DFT results

According to transition-state theory on optB88-vdW//r2SCAN+rVV10, the reaction MoOF5* + H2 → MoHF5(OH)* on MoF$_{6}$-treated amorphous HfO$_{2}$ (6.7 OH/nm², bearing MoF$_{5}$* and F*, with one O transferred from the surface to Mo in the optimized geometry) (surface cell area 1.19 nm², p = 10 Pa) (remark: not checked against measurements; one patch of a glass that a learned potential made; the precursor's own reaction is doubtful; with estimated vibrations) has a log10 of the rate constant from the adsorbed state in s⁻¹ at 250 °C of -8.1.